First-principles data

We ran vdW-DF-cx on CaY2HfP4 (P2/m) and found that its density of states within about 0.4 eV of the Fermi level is 0.172 states/eV per atom. When Br substituting for O in RuO2 (Pa-3) (1 in 16) is calculated with PBEsol, the density of states within about 0.4 eV of the Fermi level is 0.525 states/eV per atom. When a $\mathrm{Y_{Ir}}$ center in IrSn (P$\bar{3}$m1) (substitution level 1/18) is calculated with r2SCAN, the density of states within about 0.4 eV of the Fermi level is 0.409 states/eV per atom. We ran r2SCAN+rVV10 on a $\mathrm{Mo_{Zr}}$ center in ZrPdTe$_4$ (P$\bar{3}$m1) (substitution level 1/4) and found that its density of states within about 0.4 eV of the Fermi level is 0.306 states/eV per atom, its spin polarisation near the Fermi level is 7.71 %, its net spin moment of the cell is 2.893 μB and its largest spin moment on one atom is 2.231 μB. We ran r2SCAN+SOC on a neutral $\mathrm{Rh_{Ir}}$ center in NbIr$_2$Rh (P4/mmm) (32-atom host supercell) and found that its density of states within about 0.4 eV of the Fermi level is 0.444 states/eV per atom. When a neutral $\mathrm{Va_{In}}$ center (site 5 of 5) in Sr$_3$ScIn$_{12}$ (P4/mmm) (32-atom host supercell) is calculated with WC, the density of states within about 0.4 eV of the Fermi level is 0.545 states/eV per atom. When Pt$_2$Pd$_9$Cu (P4/mmm) is calculated with vdW-DF3-opt2, the density of states within about 0.4 eV of the Fermi level is 1.518 states/eV per atom. When La$_4$RuAu (C2/c) is calculated with PBEsol, the density of states within about 0.4 eV of the Fermi level is 1.084 states/eV per atom, the shear modulus (Hill average) is 14.34 GPa, the Young's modulus (Hill average) is 38.57 GPa, the Poisson's ratio (Hill average) is 0.344, the longitudinal speed of sound in a polycrystal is 2.670 km/s and the transverse speed of sound in a polycrystal is 1.301 km/s. We ran r2SCAN on a $\mathrm{Ge_{In}}$ center in SrIr$_2$In$_2$ (I4/mmm) (substitution level 1/10) and found that its density of states within about 0.4 eV of the Fermi level is 0.504 states/eV per atom. We ran HSE06 on YCoAl$_5$ (P4/mmm) and found that its density of states within about 0.4 eV of the Fermi level is 0.239 states/eV per atom. When a $\mathrm{In_{Ag}}$ center (site 3 of 3) in Ag$_2$Cu (C2/m) (substitution level 1/24) is calculated with SG4, the density of states within about 0.4 eV of the Fermi level is 0.284 states/eV per atom. We ran r2SCAN on Co$_7$Cu (R$\bar{3}$m) and found that its density of states within about 0.4 eV of the Fermi level is 0.725 states/eV per atom, its spin polarisation near the Fermi level is -64.46 % and its largest spin moment on one atom is 1.914 μB. We ran optPBE-vdW on Fe$_3$PtPd$_2$ (Cmmm) and found that its density of states within about 0.4 eV of the Fermi level is 0.779 states/eV per atom, its spin polarisation near the Fermi level is -46.72 % and its largest spin moment on one atom is 2.864 μB. When Y3Pt2Au3 (P31m) is calculated with optB88-vdW, the density of states within about 0.4 eV of the Fermi level is 0.568 states/eV per atom. We ran PBEsol on a neutral Mg vacancy (site 2 of 3) in SrMg5Y4 (P4/mmm) (40-atom cell) and found that its density of states within about 0.4 eV of the Fermi level is 1.041 states/eV per atom. When InAl$_5$P$_4$Sb$_2$ (P3m1) is calculated with HISS (remark: doubtful: the average over energy may be far from the value at the Fermi level itself, and can even change the other way), the density of states within about 0.4 eV of the Fermi level is 0.039 states/eV per atom.